- monoclinic Co₅H₃ (C2/m): GGA-PBE maximum on-site magnetic moment 1.42 Bohr magnetons, magnetization 1.31 T, magnitude of the spin polarization at the Fermi level 60 %, energy of the lowest non-ferromagnetic order relative to the ferromagnetic state 102 meV per magnetic atom
- Li3Ni4MnO8 (R-3m): r²SCAN (remark: the magnetic order is undecided) maximum on-site magnetic moment 2.75 Bohr magnetons, magnetization 0.01 T, magnitude of the spin polarization at the Fermi level 82 %, energy of the lowest non-ferromagnetic order relative to the ferromagnetic state -1 meV per magnetic atom
- Mn2OSe (P4/mmm): r²SCAN+rVV10 maximum on-site magnetic moment 3.82 Bohr magnetons, magnetization 0.00 T, energy of the lowest non-ferromagnetic order relative to the ferromagnetic state -293 meV per magnetic atom
- CeB4 (P4/mbm): r²SCAN maximum on-site magnetic moment 0.22 Bohr magnetons, magnetization 0.06 T, magnitude of the spin polarization at the Fermi level 30 %
- monoclinic CuFe₂O₂F₄ (P2₁/c): r²SCAN+rVV10 maximum on-site magnetic moment 3.72 Bohr magnetons, magnetization 0.00 T, energy of the lowest non-ferromagnetic order relative to the ferromagnetic state -126.7 meV per magnetic atom
- trigonal V₁₄Se₃S₂₅ (P3): r²SCAN+rVV10 (remark: the magnetic order is undecided) maximum on-site magnetic moment 0.93 Bohr magnetons, magnetization 0.00 T, energy of the lowest non-ferromagnetic order relative to the ferromagnetic state -2 meV per magnetic atom
- monoclinic Fe₂NiB₃ (P2₁/m): r²SCAN (remark: the magnetic order is undecided) maximum on-site magnetic moment 2.12 Bohr magnetons, magnetization 0.92 T, magnitude of the spin polarization at the Fermi level 19 %, energy of the lowest non-ferromagnetic order relative to the ferromagnetic state 1 meV per magnetic atom
- AuBe5-type ZrNi5 (F-43m): r²SCAN maximum on-site magnetic moment 0.70 Bohr magnetons, magnetization 0.25 T, magnitude of the spin polarization at the Fermi level 61 %, energy of the lowest non-ferromagnetic order relative to the ferromagnetic state 63 meV per magnetic atom